DFT results

Task: estimate the PBE result for ordered AlP0.5Sb0.5 (space group R3m) (-3% [0001] uniaxial strain).
Answer: reciprocal of the direction-averaged inverse hole effective mass 0.227 m0, strain-induced change in total energy 8.267 meV/atom and uniaxial stress (tension positive) -3.474 GPa